Calculated properties

L11 CoPt (space group R-3m) by DFT-PBE (remark: doubtful: it includes the strain energy of another functional's geometry) -> energy relative to the CsCl type structure -123.5 meV/atom